cobalt hafnium fluoride CoHfF6 in R-3, No. 148, neutral interstitial O (O_i), cell size N_atoms = 32 by HSE06 -> net spin magnetic moment per cell 14 μB, largest single-site spin moment (m_max) 3.081 μB
tin bismuth selenide Sn5BiSe6 in C2/m, No. 12, (010) slab, d_slab = 18.6 Å by LDA -> E_vac − E_F 4.1 eV